First-principles data

Crystal; Symmetry; System; Functional; Remark; Minimum stable charge state [e]
2H-MoS2; P63/mmc; Al on Mo's site; HSE; "a lower state may be missing; not checked against measurements"; -2
ferroelectric LiO3Ta; -; point defect Sn_{Ta}; DD-RSH-CAM; this method missed its lab check; -1
zinc blende AlP; -; point defect As_{i}; HSE; "a lower state may be missing; this method missed its lab check"; -1
Al7InN8; Cm; point defect Cr_{Al}, an ordered alloy, on the 4b site with 4 N neighbours at a mean 1.89 Å; HSE; this method missed its lab check; -1
GeSi3; P-4m2; point defect Fe_{i}, an ordered alloy; DD-RSH-CAM; "a lower state may be missing; a further charge may be stable; this method missed its lab check"; 0.00
alpha-quartz O2Si; -; point defect Re_{Si}; DD-RSH-CAM; a further charge may be stable; -3
zinc blende AsIn; -; point defect Bi_{In}; HSE; "a further charge may be stable; this method missed its lab check"; 0.00
cubic O3SrTi; -; point defect Co_{i}; DD-RSH-CAM; "a lower state may be missing; a further charge may be stable; this method missed its lab check"; 0.00
cristobalite-like GeSe2; I-42d; Hf on Ge's site; DD-RSH-CAM; a further charge may be stable; -2
beta-N4Si3; P6_3/m; point defect Rh_{Si}; DD-RSH-CAM; "the carriers may be the host's own; a charge may not be stable"; -5
ZnInGaO4; R3m; Mg on Ga's site; DD-RSH-CAM; "a lower state may be missing; a further charge may be stable; this method missed its lab check"; -1
diamond (C); -; point defect F_{C}; r2SCAN with HSE06 band edges; a further charge may be stable; -1